Computed values

Formula	Symmetry	Functional	Magnetic moment per atom [μB per atom]
trigonal La₂CI₂	P-3m1	r2SCAN+rVV10	0.0
monoclinic LaGdFeSi₂	C2/m	PBE	1.4
orthorhombic SrNiGe₂	Cmcm	r²SCAN	0.0
ZnBe2N2	P63mc	r²SCAN	0.0
double perovskite Ca₂InTaO₆	-	r²SCAN	0.0
tetragonal WNi₂Ir	I4/mmm	r²SCAN	0.0
BiW3O9	P6/mmm	r²SCAN	0.1
orthorhombic Sr₂Sn	Pnma	PBE	0.0